We ran DFT (LDA) on rock-salt CaO with 1 Mg for Ca in 16 formula units (stress-free) (remark: not checked against measurements) and found that its energy relative to 0.937 rock-salt CaO + 0.063 rock-salt MgO is 42.7 meV per formula unit.